Crystal & Space group & Case & Method & Remark & Result \\
\hline
atomic H adsorbed on Si-terminated NiSi2(111) precovered with 13.0 Si per nm² & - & 1.15 nm² cell & rev-vdW-DF2 & - & shortest H–Si bond length between adsorbate and surface 1.50 Å \\
amorphous In-Ga mixed oxide with a molar In-to-Ga ratio of 1:5 & - & nearest metal to an H on metal at an O vacancy holding two H (charge 0) & r2SCAN ΔSCF & not checked against measurements; a learned potential made the glass; some sites include a lasting rearrangement of the glass & Ga 2p BE shift vs. the defect-free film's Ga mean (average of 16 Ga sites) -0.27 eV; Ga 2p binding energy minus its mean value in the defect-free film (minimum over 16 Ga sites) -0.85 eV; shift in Ga 2p core-electron binding energy (ΔCEBE) from the Ga average of the film without defects, maximum of 16 gallium sites 0.27 eV; 1σ of the Ga 2p CLS (N = 16 sites with Ga as that atom) 0.34 eV; mean Ga 2p binding-energy shift of the 5 sites coordinated by 3 O and 1 H, referenced to the mean for Ga in the defect-free film -0.15 eV; mean Ga 2p binding-energy shift of the 10 sites coordinated by 4 O and 1 H, referenced to the mean for Ga in the defect-free film -0.32 eV \\
melt-quenched amorphous InGaZnO4 (quench rate 3 K/ps) & - & O atom (neighbours Zn at 2.00 Å (which has 5 O), Zn at 2.02 Å (5 O), Zn at 2.05 Å (4 O), In at 2.18 Å (5 O)), no defects, quench #5, broadening = 1 eV, energy calibrated to expt. ZnO peak & r2SCAN with a full core hole & not checked against measurements; a learned potential made the glass & O K-edge XANES peak height (absolute cross section, peak 1 of 3) 0.92 Mb; peak absorption cross section at the oxygen K edge (2nd peak out of 3) 0.95 Mb; O K-edge XANES peak cross-section (peak 3 of 3) 0.39 Mb \\
reaction Co(iPr-amd)2(g) + 2 SiCl4(g) + H2(g) → CoSi2(s) + 6 C2H4(g) + 4 HCN(g) + 8 HCl(g) & - & iPr-amd: N,N'-diisopropylacetamidinate & rev-vdW-DF2 & this method missed its lab check, putting depositions too far uphill & ΔE_rxn (electronic) 16.23 eV; ΔG at 200 °C with each gas at 1 bar 4.27 eV; ΔG at 300 °C with each gas at 1 bar 2.09 eV; ΔG at 400 °C with each gas at 1 bar -0.08 eV \\
wurtzite GaN & P63mc & In on Ga's site next to interstitial Be, charge +2, atom: N with 1 Be at 1.63 Å, 3 Ga at 2.02 to 2.03 Å and 1 In at 2.21 Å, 1.6 Å from the defect & r2SCAN ΔSCF & such values missed their lab check & N 1s core-electron binding energy shift (ΔCEBE) relative to the pristine lattice 1.27 eV; initial-state component of the nitrogen 1s XPS chemical shift, referenced to the defect-free host 1.30 eV; core-hole screening component of the nitrogen 1s XPS chemical shift vs. the defect-free crystal -0.03 eV \\
otherwise H-terminated Si(110) & - & band of the bend of GeH bonded to Ge and two Si (2 modes per cell) at the reacting site after the step SiH3CH3(g) → SiH2CH3* + H* (at two bonded surface atoms (bare Ge and bare Ge)), A_cell = 1.3 nm² & rev-vdW-DF2 & not checked against measurements; the product may have lower forms & integrated IR absorption intensity per cell, polarised along the surface normal 1.1 km/mol \\
bare Ge(100), with buckled dimers (p(2×2)) & - & band of the skeletal bend at N bonded to two C, Ge and Hf (mixed with the skeletal bend at Ge bonded to three Ge and N; skeletal bend at CH2 bonded to C and N; the 3rd highest in wavenumber of 3 such; one mode per cell) at the reacting site after the step Hf(NEtMe)4 → Hf(NEtMe)3* + NEtMe*, 1.3 nm² cell & PBEsol & not checked against measurements; another conformer than in r2SCAN+rVV10; the product may have lower forms; rough, from few k-points & IR band intensity per simulation cell (sum over both field directions parallel to the surface) 28 km/mol \\
4H-SiC & - & complex formed by Sc replacing Si and B replacing Si, 4H polytype, charge -1, spin 1/2, on the hexagonal site of Si and the quasi-cubic site of Si, about Cs symmetry, nucleus: C with 1 B at 1.74 Å and 3 Si at 1.89 Å, 2.71 Å from the atom with the most spin, mean of 2 alike & DD-PBE0 on HSE06 geometries & - & isotropic ¹³C hyperfine coupling constant 14.2 MHz; axial component b of the carbon-13 hyperfine tensor (A∥ = a + 2b) 3.01 MHz; Voronoi atomic spin population ρ 0.026 electrons \\
amorphous In-Zn mixed oxide with a molar In-to-Zn ratio of 5:1 & - & In atom (bonded to 5 O at 2.08 to 2.22 Å) (the higher in coupling of 2 such), defect-free, melt-quenched sample 5 & r2SCAN with semicore states & such values missed their lab check, which had only other elements; a learned potential made the glass & ¹¹⁵In nuclear quadrupole coupling constant (C_Q) 312 MHz \\
aniline adsorbed on bare anatase TiO2(001) & - & coverage 0.78 per nm², intact & ωB97M-V//r2SCAN+rVV10 & the real surface's reconstruction is left out; the surface is metastable, as it has a lower form; a bond of the surface opens & Ead (negative values indicate attraction to the surface) -2.02 eV \\
O vacancy near the interfaces of Hf0.5Zr0.5O2 over SiO2 on Si(001) & - & depth 2.6 Å in a-SiO2 from interface 4, the lower face of Si(001), with 2 Si nearest neighbours & HSE06 & one site in one model; one charge is only metastable; includes a wider rearrangement of the stack; not converged with the cell's size; this method missed its lab check; includes rebonding & offset ΔQ of the potential energy minima in the configuration coordinate diagram, +1/0 17.1 amu^½ Å \\
Ir self-diffusion along the coincidence interface of Ir(111) with bcc Ta(110) & - & 6:5 lattice match, 19.5° rotation, strains of 0.8% and -1.3% in Ta & PBEsol & the same calculation in r2SCAN missed its lab check; an idealized interface; metastable, as the host can rebuild around the defect; the defect probably lies lower away from the interface & E_f(Ir_i) 2.76 eV \\
GaAlAs2 in the P-4m2 structure with 6.25% substitution of Al by Zn (6.8×10²⁰ cm⁻³) & - & ordered alloy supercell, periodic charge-neutral doping, pristine r2SCAN lattice constants, SOC not included & LAK on r2SCAN geometries & not checked against measurements & ΔEV on doping (host-core aligned) 0.106 eV; band-unfolding weight of the VBM state 95 %; Zn share of the VB edge 2.6 %; CBM shift upon doping, with host-core alignment 0.041 eV; unfolded spectral weight of the conduction band minimum 98 %; Zn contribution to the conduction band minimum 0.2 % \\
In-Ga-Zn oxide (amorphous, 1:2:1 metal atomic ratio) & - & O atom (of a hydroxyl; neighbours Ga at 1.90 Å (which has 4 O), Ga at 1.95 Å (5 O); H at 0.967 Å; 0.97 Å from the defect) at interstitial H (charge +1; as a hydroxyl; nearest metals Ga at 2.4 Å, Ga at 2.5 Å, Zn at 2.9 Å, In at 3.1 Å and Ga at 3.2 Å), broadening of 1 eV, energy axis shifted so the ZnO peak matches experiment & LAK with a full core hole on r2SCAN geometries & not checked against measurements; a learned potential made the glass & O K-edge XANES peak height (absolute cross section, peak 1 of 2) 1.42 Mb; peak absorption cross section at the oxygen K edge (2nd peak out of 2) 0.52 Mb \\
interstitial Si near the interface of SiO2 on Si(001) (model 3) & - & Δz = 5.4 Å into Si from interface 1, 4 Si bonded in the +2 state, 4 Si in the -1 state & r2SCAN & one site in one model; a metastable level in HSE06; its depth differs with its charge; the same calculation in HSE06 missed its lab check & energy of the +2/+1 charge transition level above the valence-band maximum of silicon 0.35 eV \\
Al7BN8 & #8 & Ir replacing B, chemically ordered alloy & DD-RSH-CAM & spin-orbit coupling matters here, and is left out; less sure for a partly filled d or f shell; a charge may not be stable; the carriers may be the host's own & (3-/4-) charge transition level above the VBM 5.70 eV; (3-/4-) charge transition level below the CBM 0.20 eV \\
amorphous In-Ga-Zn oxide (In:Ga:Zn = 1:4:1) & - & O atom (neighbours Ga at 1.83 Å (which has 4 O), Ga at 1.97 Å (5 O), In at 2.16 Å (5 O); 3.82 Å from the defect) at an O vacancy (charge 0; the missing O was bonded to 1 Ga and 2 Zn; nearest metals Zn at 1.5 Å, Ga at 1.7 Å, Zn at 1.9 Å, Ga at 3.2 Å and In at 3.6 Å) & r2SCAN with a full core hole & such values missed their lab check; a learned potential made the glass; includes a lasting rearrangement of the glass & O K-edge NEXAFS onset shift referenced to the same atom without the defect -0.63 eV; O K-edge absorption centroid shift relative to the same atom without the defect -0.21 eV \\
P substituted at the W position in non-crystalline WSi2 & - & site-averaged & r2SCAN & not checked against measurements; a learned potential made the glass; some hops differ from the host atom's; only 2 sites gave a value; sites were chosen for an easy hop of the host's atom & attractive interaction energy with a neighbouring W vacancy (negative if repulsive) 0.69 eV; relative activation energy for vacancy hopping vs W (barrier difference less binding) -1.45 eV \\
AuAl2 & #225 & unsupported 0.69-nm-thick nanosheet with (111) faces, made, 6 atomic layers thick, Al surface and Au subsurface layers on each side, 0.87 Å apart before relaxation & r2SCAN & - & density of states at the Fermi level 0.635 states/(eV atom) \\
hydroxylated m-ZrO2(-111) at a bridging OH coverage of 4.5 nm⁻² & - & surface O atom (bonded to Zr, and to Ti of the adsorbate; accepting an H bond from O; 0.4 Å above the adsorbate-free surface's top heavy atom) beside the adsorbed product of the step O-H* + Ti(NMe2)4 → O-Ti(NMe2)3* + HNMe2, adsorbed at an areal density of 0.75/nm² & HSE06 ΔSCF on r2SCAN+rVV10 geometries & its lab check passed, but had no case like this; the product may have lower forms & EB(O 1s) (adsorbate-free surface E_vac = 0, calibrated to one experimental line) 534.52 eV; O 1s chemical shift referenced to the substrate's own O 1s line -0.12 eV \\
TiO2 in the rutile structure with Ce occupying 1 of the Ti sites in 16 formula units & - & stress-free, space group Cm, the ideal rutile cell's axes a ≤ b & r2SCAN+rVV10 & not checked against measurements; the rutile cell can't hold a distortion that may lower it; functionals disagree on how polar it is; the cell is polar, so this may be a frozen ferroelectric's response; undoped rutile TiO2 comes out much too soft; includes local shifts around the defects & ionic polarization P_ion (nominal charges) 5.6 μC cm⁻² \\
TaN & #189 & Ti replacing Ta, lowest-energy inequivalent site, rich limits bounded by the elemental phases or spontaneous vacancy formation, competing compounds not considered & RPBE on r2SCAN geometries & not checked against measurements; may not be converged with the cell's size & solution energy of Ti under Ta-rich conditions, relative to bulk Ti -1.37 eV; solution energy of Ti under N-rich conditions, relative to bulk Ti -3.34 eV \\
wurtzite ZnO with Na on 25% of the cation sites and Al on 25% of the cation sites & - & stress-free, one quasi-random Zn24Na12Al12O48 cell & r2SCAN+rVV10 & - & (Z*11 + Z*22)/2 of O, mean, with axis 3 along c -1.89 e; average Born effective charge of O along the c axis -1.94 e \\
Al,Mo-codoped polar orthorhombic HfO2 (Pca2₁) with 6.25% Al and 3.12% Mo on the cation sites & - & unstressed, disorder represented by a single Hf29Al2MoO64 quasirandom cell & LDA & - & one third of the trace of the static dielectric tensor at fixed strain 22.5; static dielectric constant along the long a axis at fixed strain 19.0; static relative permittivity εr along the b axis at constant strain 24.8; ε33^S (static, polar axis c) 23.6 \\
Ge(001) with an overlayer of Al2O3 & - & O atom (bonded to 1 Ge at 1.84 Å and 2 Al at 1.85 to 1.92 Å; 1.8 Å from the defect's centre; 1.5 Å into the amorphous Al2O3 from the interface) at a Ge dangling bond (backed by three Ge) (charge +1; 0.3 Å into the Ge from the interface) in a stack & HSE06 ΔSCF & atoms' shifts narrowly missed their lab check; one small model of the interface; includes a wider rearrangement of the stack & defect-induced shift in the O 1s binding energy of the same atom 2.21 eV \\
freestanding HfO2 membrane with (100) faces and 4 cation layers, derived from the centrosymmetric Pbcn polymorph & - & hkl relative to a 4.9 Å × 5.7 Å × 5.2 Å cell, unpassivated & LDA on r2SCAN+rVV10 geometries & not checked against measurements; it may have no barrier to the lower form; only metastable & specific surface energy (mean of both faces) 2.12 J m-2; energy difference E − Em (m: bulk monoclinic P21/c phase) 1169.0 meV per cation; size of the vacuum-level shift from one face to the other 0.00 eV \\
amorphous In-Ga-Zn oxide (In:Ga:Zn = 3:1:2) & - & In atom (bonded to 6 O; 3.50 Å from the defect) at an O vacancy holding one H (charge +1; as H on metal; the missing O was bonded to 3 In and 1 Ga; nearest metals Ga at 1.9 Å, In at 2.2 Å, In at 2.3 Å, In at 2.7 Å and Zn at 3.0 Å) & r2SCAN & such values missed their lab check, which had only other elements; a learned potential made the glass & ¹¹⁵In nuclear quadrupole coupling constant (C_Q) 190 MHz; ηQ 0.88 \\
porous organosilicate glass (SiCOH) with two methyl groups to three Si (modelled as Si27C18O45H54) & - & reaction Si-CH3 + H2S → Si-SH + CH4 of one molecule with one Si-CH3 bond, at one 1.84 Å bond picked as typical, with the attacked Si bonded to O at 1.62, O at 1.62, O at 1.64 and C at 1.84 Å, and the leaving C to H at 1.09, H at 1.09, H at 1.09 and Si at 1.84 Å at angles of 111°, 111° and 111° to the bond & r2SCAN+rVV10 & barely checked against measurements; the glass is a bond-switching model; probably about 0.2 eV too low, to judge by coupled cluster on molecules & E(TS) − E(free molecule) − E(empty glass) 2.22 eV; Ea (from the molecule's lowest state next to the bond) 2.57 eV \\
F-43m GaP host with thallium incorporated at 3.12% of the gallium lattice positions (7.7×10²⁰ cm⁻³) & - & neutral dopants on a regular lattice, r2SCAN cell of the dopant-free crystal, SOC off & HSE06 on r2SCAN geometries & this method missed its lab check & computed dopant-induced band-gap change ΔEg between host-derived band edges -0.035 eV \\
IrAl (CsCl prototype), Σ5 (310)[001] symmetric tilt GB, Ni on Ir site & - & solute on the Ir site 1.3 Å away from the interface plane, boundary area of 0.85 nm² per solute atom & r2SCAN & not checked against measurements & segregation energy from substitutional solution in the IrAl bulk (negative when the solute is bound) -0.24 eV \\
reaction TiCl4* + H* → TiCl3* + HCl* on Al-terminated γ-TiAl(110) precovered with 8.8 H per nm² & - & lateral cell area: 1.37 nm² & rev-vdW-DF2 & this method missed its lab check on clean surfaces' barriers; the barrier may be too high, as the path starts above the reactants' lowest state; the layer rearranges into a higher form than its reference, and a lower one may exist; only an estimate, as no saddle converged & Ea relative to separately adsorbed reactants 2.56 eV; transition-state destabilisation relative to the clean surface, both energies referenced to the gas (positive = less stable) 0.71 eV \\
reaction Rh(acac)(cod)* → Rh(CH3C(O)CHC(CH2)O)(cod)* + H* on Rh(111) precovered with 23.5 B per nm² & - & 1.57 nm² cell, acac: acetylacetonate, cod: 1,5-cyclooctadiene & optB88-vdW//rev-vdW-DF2 & the same calculation in rev-vdW-DF2 missed its lab check on clean surfaces' barriers; the surface itself rearranges; an adsorbed state may be short-lived; the layer has a lower arrangement that the search missed; the search may have missed a lower arrangement of the layer & Ea from the adsorbed reactant 1.32 eV \\